Calculated properties

According to r²SCAN, orthorhombic GdAlO3 in Imma has a magnetization M of 0.0 μ_B/atom. At the r²SCAN level, hexagonal MgZr5In3 in P6_3/mcm shows a closest Zr–In contact distance of 2.91 Å, a NN Mg–Mg separation of 3.01 Å and a NN Zr–Zr separation of 3.01 Å. At the HSE level, hexagonal CaCdPb in P-62m shows a calculated Eg of 0.0 eV. At the r²SCAN+rVV10 level, orthorhombic Rb2NiMnS4 in Fddd shows an average partial charge on rubidium by Bader partitioning of 0.83 e, an average partial charge on nickel by Bader partitioning of 0.63 e, an average partial charge on manganese by Bader partitioning of 1.16 e and an average partial charge on sulfur by Bader partitioning of -0.86 e. According to r²SCAN, tetragonal TaW4Ge2Si8 in I4/mmm has a total DOS at the Fermi energy calculated with SOC of 0.15 per eV per atom. According to r²SCAN, orthorhombic ordered Sr0.5Ca0.5H2 in Pnma has a heat of formation of -0.7 eV atom⁻¹. According to r²SCAN, hexagonal Hf5Si3 in P6_3/mcm has an average partial charge on hafnium by Bader partitioning of 1.16 e and an average partial charge on silicon by Bader partitioning of -1.94 e. At the r²SCAN level, tetragonal HfZrRh in P4/mmm shows a mean atomic volume of 19 Å^3/atom. At the r²SCAN+U level, monoclinic TlPuV2O8 in C2/m shows a size of the spin moment per plutonium atom with spin-orbit interaction included of 2.57 μB and a net spin magnetic moment including spin–orbit interaction of 2.85 μB per formula unit. At the r²SCAN+U level, rhombohedral NaBa3FeO6 in R-3c shows a separation of the two highest valence bands in the VBM spin channel of 0.00 eV. According to r²SCAN, tetragonal LaCoIrSi2 in I-4m2 has a calculated Eg of 0.0 eV. According to r²SCAN+rVV10, hexagonal Au2InBi2 in P6_3/mmc has an Au 5d orbital occupancy per atom of 9.6, an occupied Au 5d band center relative to the Fermi level of -4.99 eV, an In 5s orbital occupancy per atom of 1.5, an occupied In 5s band center relative to the Fermi level of -5.12 eV, an In 5p orbital occupancy per atom of 2.0 and an occupied In 5p band center relative to the Fermi level of -3.38 eV. According to r²SCAN, tin-119 Mössbauer spectra of orthorhombic NaAuSn in Pnma has a Sn IS vs. CaSnO3 or SnO2 of 2.11 mm/s, a QS(Sn) of 0.79 mm/s, a Vzz at the Sn nucleus of -8.83 ×10²¹ V/m² and a quadrupole asymmetry parameter for tin of 0.71. At the r²SCAN+rVV10 level, monoclinic CsTl3U2Te6 in C2/m shows a Vzz at the Cs nucleus of -9.03 ×10²¹ V/m², a quadrupole asymmetry parameter for cesium of 0.71, a magnitude of CQ(Cs) of 0.749 MHz and a highest nuclear quadrupole resonance frequency of cesium of 0.152 MHz. According to r²SCAN+rVV10, triclinic PdPaF6 in P-1 has a hole effective mass at 20° from the b axis of 37 m_0. According to r²SCAN, La3Fe2Al3 in C2/m has a heat of formation of -0.2 eV atom⁻¹.